rev-vdW-DF2 gives the SiHCl adsorbate on the Si/Ti-terminated Ti5Si3(0001) facet (remark: the program warned about an electronic state) a minimum adsorbate–surface Si–Ti distance of 2.43 angstrom, a minimum adsorbate–surface H–Ti distance of 2.02 angstrom, a minimum adsorbate–surface Cl–Ti distance of 2.49 angstrom, a Si–H bond length in the adsorbate of 1.58 angstrom and a Si–Cl bond length in the adsorbate of 2.26 angstrom.
optB88-vdW gives clean C54-TiSi2(001) with adsorbed SiH3Cl (undissociated, 0.64 molecules/nm²) (remark: the slab relaxes otherwise than in r2SCAN+rVV10; the thin slab distorts; the surface is metastable, as it has a lower form; at best metastable, as a reacted form is lower in r2SCAN+rVV10) a shortest Si-Ti bond length between adsorbate and surface of 2.61 angstrom.